We ran HSEsol on Mg₃Cd₈Zn₄SnTe₁₆ (I4̄) and found that its net magnetization is 0.00 μ_B/atom.
When Nd₄GeSe₃ (I4/mmm) is calculated with r2SCAN+rVV10 (remark: 4f moments left out), the net magnetization is 0.00 μ_B/atom.
When Co₃Ir₇ (C2/m) is calculated with r²SCAN, the net magnetization is 0.00 μ_B/atom.
We ran r²SCAN on Ra3In4O9 (R-3m) and found that its net magnetization is 0.00 μ_B/atom.
When Cu₈Mg₄Ge₄SbTe₁₅ (Cm) is calculated with HSEsol, the net magnetization is 0.00 μ_B/atom.
When Sc₆ReO₁₂ (R3̄) is calculated with r2SCAN+rVV10 (remark: the magnetic order is undecided), the net magnetization is 0.00 μ_B/atom.
We ran HSEsol on Ag₁₆BiGa₇Al₈Se₃₂ (I4̄) and found that its net magnetization is 0.00 μ_B/atom.
We ran r2SCANh on Ca₈Ti₈Te₇SeO₄₈ (P312) and found that its net magnetization is 0.00 μ_B/atom.